Simulation summary

Task: estimate the PBEsol on HSE06 geometries result for Y on Sn's site in rutile SnO2 in P42/mnm (charge +1, spin 1, about C2v symmetry, nucleus: Sn with 6 O at 2.04 to 2.08 Å, 4.76 Å from the atom with the most spin, mean of 4 alike) (remark: not a gapped ground state in this method; the isotropic part lacks core polarization).
Answer: isotropic component of the tin-119 hyperfine tensor 18.2 MHz and anisotropic ¹¹⁹Sn hyperfine coupling constant b (A∥ = a + 2b) -0.14 MHz